Formula & Space group & System & Theory & Remark & Result & experimental value \\
\hline
Mg$_3$S$_2$Se & P31m & - & PBEsol & - & direction-averaged hole mass m$_h$ (harmonic mean) 0.661 m₀ & - \\
rhenium molybdenum sulfide ReMoS$_4$ & - & two-dimensional crystal & PBEsol & - & near-Fermi-level density of states (DOS, window half-width ≈ 0.2 eV) 0.496 states/eV per atom & - \\
B2 RuSc & - & - & PBEsol & - & single-crystal elastic constant C44 47.74 GPa; Drude plasma energy ħω_p averaged over directions 7.571 eV; ρ$_{0λ}$ averaged over transport directions 6.182 10⁻¹⁶ Ω m²; Poisson's ratio (Voigt–Reuss–Hill average) 0.337; aggregate compressional wave velocity V$_P$ 5.548 km s⁻¹; polycrystalline transverse sound velocity 2.754 km s⁻¹ & - \\
Ga2TeSe & Fmmm & +0.5% biaxial strain in the (001) plane & PET-OMAD-S (machine-learned potential) & - & E(ε) − E(0) 0.289 meV per atom; ⟨σ$_∥$⟩ (tension positive) 0.384 GPa & - \\
CaTiO$_2$S & P3m1 & - & MACE-MPA-0 (machine-learned potential) & - & formation enthalpy -2.6 eV per atom & - \\
indium gallium arsenide InGaAs$_2$ & P3m1 & - & r²SCAN & doubtful: so small a gap may close between the k-points & theoretical E$_{gap}$ 0.1 eV & Ga0.5In0.5As (alloy, F-43m): band gap 0.72 eV (polycrystal, 300 K, direct, n = 5e16 to 2.5e18 cm-3, photoconductivity) \\
hafnium cobalt germanide HfCo$_6$Ge$_6$ & P6/mmm & - & PBE & - & lattice constant a 5.054 Å; lattice constant c 7.771 Å & - \\
intermetallic MnRh$_2$Lu & Fm$\bar{3}$m & constrained to the MnRh$_2$Ti lattice & PBE & - & magnetic moment 1.1 μB/atom & - \\
Th$_2$BiPTe$_2$ & P$\bar{4}$m2 & - & r²SCAN & - & formation enthalpy -1.2 eV per atom & - \\
SnSi3Ge4 & R3m & -2.25% biaxial strain in the (0001) plane & PBE & - & lattice constant a 3.971 Å; lattice constant c 40.37 Å; calculated density 4.461 g/cm^3; average nearest-neighbour interatomic distance 2.436 Å; shortest Sn–neighbor distance in the first coordination shell 2.556 Å; longest Sn bond length in the first coordination shell 2.672 Å & - \\
PZT 50/50 (Pb$_2$ZrTiO$_6$) & Amm2 & - & PBE & - & lattice constant a 4.027 Å; unit-cell parameter b 8.028 Å; calculated density 7.515 g/cm^3; average nearest-neighbour interatomic distance 2.039 Å & - \\
HfMo3Te8 & Pm & - & optB88-vdW & doubtful: it includes the strain energy of another functional's geometry & formation enthalpy -0.3 eV per atom & - \\
Ge$_5$HfN$_8$ & R$\bar{3}$m & - & SevenNet-l3i5+D3(BJ) (machine-learned potential) & - & atomic volume 11 Å³/atom & - \\
lutetium indium gallium oxide LuIn$_2$GaO$_6$ & R3 & - & PBE & doubtful & formation enthalpy -2.0 eV per atom & - \\
Sb$_2$SeTe$_2$ & - & two-dimensional crystal & LDA & - & theoretical lowest direct bandgap 0.891 eV & - \\
TiReS2Se2 & Pm & - & TPSS & doubtful: it includes the strain energy of another functional's geometry & formation enthalpy -0.7 eV per atom & - \\
lanthanum tin germanide LaSn$_2$Ge$_2$ & P$\bar{3}$m1 & - & PBE & - & formation enthalpy -0.3 eV per atom & - \\
thallium gallium antimonide TlGaSb$_2$ & P$\bar{4}$m2 & - & HSE06 & - & theoretical E$_{gap}$ 0.0 eV & - \\
Cs4BiTaF12 & P-3m1 & - & PBE & - & lattice constant a 6.718 Å; calculated density 4.482 g/cm^3; average nearest-neighbour interatomic distance 2.304 Å; shortest Cs–neighbor distance in the first coordination shell 2.874 Å; longest Cs bond length in the first coordination shell 3.360 Å & - \\
B2 WMo & Pm-3m & at 6 GPa & PBE & - & near-Fermi-level density of states (DOS, window half-width ≈ 0.2 eV) 0.494 states/eV per atom; mean Fermi velocity ⟨v$_F$⟩ 6.580 10⁵ m/s & - \\
Cs2Cu2Cl3Br3 & Cm & +1.6% uniaxial strain along [010] & SevenNet-0+D3(BJ) (machine-learned potential) & - & atomic volume 28 Å³/atom & - \\
NaLiO2 & P63/mmc & - & SevenNet-l3i5 (machine-learned potential) & - & lowest Γ-point phonon frequency excluding acoustic modes (imaginary reported as negative) -31.59 cm^-1 & - \\
intermetallic Cd$_3$Mg & R$\bar{3}$m & - & PBEsol & - & near-Fermi-level density of states (DOS, window half-width ≈ 0.2 eV) 0.329 states/eV per atom; mean Fermi velocity ⟨v$_F$⟩ 10.97 10⁵ m/s & - \\
B$_4$N$_3$P & P$\bar{6}$m2 & - & HSE06@PBE & - & theoretical E$_{gap}$ 0.4 eV & - \\